First-principles data

| formula | symmetry | functional | formation energy [eV per atom] | expt. |
|---|---|---|---|---|
| MoIrSi | Pnma | r2SCAN meta-GGA | -0.57 | - |
| tetragonal YBiO3 | P4/nmm, no. 129 | r²SCAN+D4 | -2.59 | - |
| trigonal YCu3As2 | P-3m1, no. 164 | r2SCAN meta-GGA | -0.56 | - |
| trigonal Ti4NbSn3 | P-31m, no. 162 | r2SCAN meta-GGA | -0.34 | - |
| monoclinic MnBrCl | C2/m, no. 12 | r²SCAN+rVV10 | -1.44 | - |
| rhombohedral Na3AsS4 | R3c, no. 161 | r2SCAN meta-GGA | -0.92 | - |
| tetragonal Cs3Rh4Zn2As6 | I4/mmm, no. 139 | r²SCAN+rVV10 | -0.64 | - |
| delafossite LaCuO2 | R-3m | r²SCAN+rVV10 | -2.50 | - |
| cubic Li3Bi | Fm-3m, no. 225 | r²SCAN+rVV10 | -0.62 | formation enthalpy = -232.3 kJ/mol |
| LaIrInSn2 | P4/nmm | r2SCAN meta-GGA | -0.61 | - |
| orthorhombic KNaCd2F6 | Pmc21, no. 26 | r2SCAN meta-GGA | -2.67 | - |
| cubic Y3ThN4 | Pm-3m, no. 221 | r2SCAN meta-GGA | -1.90 | - |
| tetragonal LiBiZrF8 | I-4, no. 82 | BEEF-vdW | -3.23 | - |
| orthorhombic Ni4HgB4 | Pmmn, no. 59 | r2SCAN meta-GGA | -0.13 | - |
| orthorhombic MoNiSi | Pnma, no. 62 | r2SCAN meta-GGA | -0.48 | - |
| La2Sc2Ru3H2 | I4/mmm | r2SCAN meta-GGA | -0.41 | - |
| trigonal Ag3HgZn | P3m1, no. 156 | r2SCAN meta-GGA | 0.06 | - |
| LuAgPb | P-62m | r2SCAN meta-GGA | -0.36 | - |
| fcc ErH2 | - | r2SCAN meta-GGA | -0.81 | formation enthalpy = -49 kcal/mol, or -0.708 eV/atom (298 K) |
| Na2ZrF6 | Immm | r2SCAN meta-GGA | -3.60 | - |
| orthorhombic V2MoO8 | Pmn21, no. 31 | r²SCAN+rVV10 | -2.33 | - |
| Y3PdAg2In3 | P-6 | r2SCAN meta-GGA | -0.66 | - |
| hexagonal CaCuAs | P63/mmc, no. 194 | r²SCAN+rVV10 | -0.95 | - |
| Zr3AlN | Cmcm | r2SCAN meta-GGA | -1.09 | - |
| rhombohedral TlPd2Se3 | R-3m, no. 166 | DFT (PBEsol) | -0.38 | - |
| monoclinic CsInS3 | P21/c, no. 14 | r²SCAN+rVV10 | -0.90 | - |
| ZrNiAl | P-62m | r2SCAN meta-GGA | -0.68 | - |
| tetragonal PdPt3S4 | P42/m, no. 84 | r²SCAN+rVV10 | -0.50 | - |
| tetragonal Pa9Sc | P4/nmm, no. 129 | DFT (PBEsol) | 0.04 | - |
| cubic SrAc3 | Pm-3m, no. 221 | DFT (PBE) | 0.05 | - |
| scheelite-type YVO4 | - | r2SCAN meta-GGA | -3.27 | - |
| trigonal Sc2O2Se | P-3m1, no. 164 | DFT (PBEsol) | -3.02 | - |